First-principles data

LAK on r2SCAN geometries predicts that an O atom (bonded to 2 In, 1 Ga and 1 Zn at 1.94 to 2.32 Å) in amorphous InGaZnO4 of low density (4.75 g/cm³) (defect-free, quenched sample 3) (remark: such values missed their lab check; a learned potential made the glass) has a quadrupole coupling C_Q of ¹⁷O of 1.91 MHz.